Simulation summary

compound	symmetry	method	m$_n$* parallel to the (001) plane [m_e]	electron effective mass along c [m_e]
KFeTeO$_6$	#149	r2SCAN+U	2.5	11